DFT results

crystal  symmetry  case  expt.  method  magnetic moment [μB per atom]
orthorhombic FeW  Cmmm, #65  -1.2% biaxial strain in the (001) plane  -  GGA-PBEsol  0.0
fcc Ni  -  spins ferromagnetic  Ni (Fm-3m): saturation moment per atom 0.6 μB (bulk)  r²SCAN  0.7